At the RS-DDH level, RbHS (space group Cmcm) shows a calculated band-gap energy of 5.67 eV.
At the DFT (PBEsol) level, KNaSe6At2 (space group R3) shows an E$_{f}$ of -0.25 eV per atom.
According to rev-vdW-DF2, Li$_{2}$PbI$_{4}$ (lithium lead iodide) (space group #12) has a mean atomic volume of 37.7 Å³ per atom.
According to hybrid DFT (HSE06), tetragonal barium ruthenium tin oxide (Ba2RuSnO6) (space group P4/mmm, #123) (remark: doubtful) has an elastic-constant Debye temperature T$_{D}$ of 490.4 K.
According to DFT (r2SCAN), intermetallic MgPd$_{5}$Al$_{4}$ (space group #123) has a lattice parameter a of 3.058 Å, a lattice constant c of 15.57 Å, a D$_{calc}$ of 7.577 g/cm3 and an average nearest-neighbor distance of 2.634 Å.
According to hybrid DFT (HSE06), TiIrRhGa (space group I-4m2) has an E$_{f}$ of -1.08 eV per atom.
According to DFT (PBEsol), LaCo2B2 (space group I4/mmm) (at 3 GPa) has a ρλ figure of merit for c-axis transport of 10.26 10⁻¹⁶ Ω m².
According to mBEEF, intermetallic Sc$_{2}$RuIn (space group #123) (at 4.5 gigapascals) has a DOS near E$_{F}$ (about ±0.2 eV) of 0.345 states/eV per atom and a mean Fermi speed of 5.754 10⁵ m/s.